Computed values

tetragonal Ca2Zn2OSe2F2 (No. 139); PBEsol; shear modulus (Hill average): 32.06 GPa; Young's modulus (Hill average): 84.46 GPa; elastic constant C11: 146.6 GPa; elastic constant C12: 80.82 GPa; elastic constant C13: 51.03 GPa
tetragonal Hf4GaSi (No. 97); MACE-MPA-0 (machine-learned potential); shear modulus (Hill average): 72.29 GPa; Young's modulus (Hill average): 184.6 GPa; elastic constant C11: 218.2 GPa; elastic constant C12: 123.6 GPa; elastic constant C13: 88.67 GPa; elastic constant C33: 207.6 GPa